DFT results

[r²SCAN] AgO7P2Sc (space group P21/c, #14): vibrational free energy (50 K) = 88 meV/atom, vibrational free energy (100 K) = 85 meV/atom, vibrational free energy (200 K) = 75 meV/atom, vibrational free energy (298 K) = 59 meV/atom, vibrational free energy (600 K) = -24 meV/atom, vibrational free energy (1000 K) = -186 meV/atom